Calculated properties

Compound	Space group	Method	Remark	Enthalpy of formation [eV/atom]
AgYSSe	P21	LDA	doubtful: it includes the strain energy of another functional's geometry	-1.32
Co2MoB2	I4/mmm	PBEsol	-	-0.38